{"formula": "wurtzite ZnO", "sg": "P63mc", "case": "vacancy of Zn, charge +1, spin 3/2, about C3v symmetry, nucleus: Zn with 4 O at 1.94 to 2.00 Å, 2.0 Å from the atom with the most spin, mean of 6 alike", "xc": "r2SCAN on HSE06 geometries", "remark": "the isotropic part lacks core polarization", "isotropic hyperfine coupling constant of ⁶⁷Zn [MHz]": -6.87, "⁶⁷Zn anisotropic hyperfine constant b (A∥ = a + 2b) [MHz]": -0.67}